{"formula": "Hf₃CrCo₈", "sg": "No. 160", "xc": "r2SCAN", "nearest neighbours (Co–Co) [Å]": 2.41, "nearest neighbours (Hf–Co) [Å]": 2.74, "nearest neighbours (Cr–Co) [Å]": 2.79}
{"formula": "RbTcF₈", "sg": "No. 129", "xc": "r2SCAN", "hole mass (in the ab plane) [m_e]": 25}
{"formula": "YIrPdSi₂", "sg": "No. 119", "xc": "r2SCAN", "states at Fermi level with spin-orbit coupling [per eV per atom]": 0.50}
{"formula": "HfRh₂Pt₈", "sg": "No. 12", "xc": "r2SCAN", "formation energy [eV/atom]": -0.42}
{"formula": "Ba₁₂Sr₃Mg", "sg": "No. 123", "xc": "r2SCAN", "volume [Å³/atom]": 61.4}
{"formula": "hexagonal Laves phase FeBe₂", "xc": "r2SCAN", "colour CIELAB (L*)": 79, "colour CIELAB (a*)": 1, "colour CIELAB (b*)": 1, "colour CIELAB (C*)": 2}
{"formula": "KNiScCl₆", "sg": "No. 149", "xc": "HSE06", "computed band gap [eV]": 4.58}
{"formula": "CaRuB₄", "sg": "No. 55", "xc": "r2SCAN", "interband ε2 (3 eV)": 13, "interband ε2 (5 eV)": 7.5}